Calculated properties

We ran r2SCAN meta-GGA on PtIr2Fe (space group #12) and found that its mean atomic volume is 14.1 Å³ per atom. When Sn3Pt12Nb (space group #123) is calculated with r2SCAN meta-GGA, the mean atomic volume is 16.2 Å³ per atom.